DFT results

SnK2Cs2GeF12 [C2] / HSE06 / computed band gap: 7.71 eV
Ag2Cu5 [I4/mmm], (001) surface, 11.9 Å film / LDA / work function: 4.77 eV
CaSr2BaO4 [P4/mmm] / SevenNet-0 (machine-learned potential) / formation energy: -2.66 eV per atom
Al2GaLa5 [I4/mcm] / r2SCAN / density of states within about 0.4 eV of the Fermi level: 0.964 states/eV per atom
Sn12ScLa3 [P4/mmm] / LDA / density of states within about 0.4 eV of the Fermi level: 0.586 states/eV per atom
Al3Ga2PAs4(11-20) slab [R3m], film thickness 4.0 Å / SCAN+rVV10 / ionization potential: 5.79 eV
TiZrAs2 [R3m], neutral As-on-Zr antisite, 28-atom supercell, referenced to the pure elements / SevenNet-0 (machine-learned potential) / formation energy: 2.97 eV
Pt2FeW [I4/mmm] / EAM (force field) / volume: 14.5 Å³ per atom
Ca2MgNi2O6 [Amm2] / SevenNet-l3i5 (machine-learned potential) (remark: doubtful: the cell and its end members may not have kept one structure) / energy of mixing from Ca3Ni2O6 and Mg3Ni2O6 in the I4/mmm structure: 3.170 meV/atom
NiPt5Ge4(010) slab [Amm2], film thickness 6.9 Å / HSE06 (remark: doubtful) / density of states within about 0.2 eV of the Fermi level: 0.316 states/eV per atom
Hf4SSe7 [Pm] / r²SCAN+D3(BJ)-ATM / computed widest gap near the Fermi level: 0.759 eV / computed gap between filled and empty levels: 0.759 eV
CsHSe, thin (100)-oriented layer, ~10 Å thick, indexed on the ordered crystal's axes / HSE06 / electron affinity: 1.15 eV
SrRuRhP2 [I-4m2], (100) surface, 7.9 Å film / vdW-DF3-opt2 (remark: doubtful: it includes the strain energy of another functional's geometry) / surface energy: 1.58 J/m²
iron trichloride (FeCl3) [P1], Fe-site Mn (site 1 of 2), 1 of 8 replaced / SevenNet-l3i5+D3(BJ) (machine-learned potential) / substitution energy: -0.42 eV
L12 Pd3Ti [Pm-3m], Pd-site Zn, 1 of 24 replaced / HSE06 / substitution energy: 1.37 eV
Ga4SbP3 [P63mc] / HSE06 / energy of mixing from GaP and GaSb in the P63mc structure: 43.96 meV/atom